Computed values

ordered GaSe0.5S0.5 (No. 160), freestanding sheet, 2-layer-thick film
functional: optB88-vdW
remark: doubtful
valence band maximum below the vacuum level: 6.16 eV

CsSrBr3 (Cm)
functional: rev-vdW-DF2
remark: doubtful
atomic volume: 42.2 Å3/atom